- ZnO:Nb (P6_3mc, N_Nb = 8.8×10²⁰ cm⁻³, substitutional on 2.08% of the Zn sublattice), periodic array of neutral dopants, at the undoped r2SCAN lattice, site symmetry m, no spin-orbit coupling: TASK on r2SCAN geometries (remark: not checked against measurements; another form is close in energy, and other methods may prefer it; dopant states pin the Fermi level, so the carrier count is an estimate) mean energy of the third-lowest majority-spin Nb d level in the conduction band (above the valence band edge) 5.18 eV, bottom of the third-lowest majority-spin Nb d level in the conduction band (above the valence band edge) 4.78 eV, top of the third-lowest majority-spin Nb d level in the conduction band (above the valence band edge) 5.51 eV, filling of the third-lowest majority-spin Nb d level in the conduction band 0.0 %, share on Nb of the third-lowest majority-spin Nb d level in the conduction band 50 %